First-principles data

| Formula | Symmetry | System | Method | net magnetic moment μ [Bohr magnetons per atom] |
|---|---|---|---|---|
| V2MoO6 | P-31m | constrained to the Ta2MoO6 lattice | HSE03 | 0.4 |